Simulation summary

1. germanium monosulfide, ultrathin sheet: DFT-PBEsol (remark: without LO-TO splitting) highest zone-center phonon 337 cm-1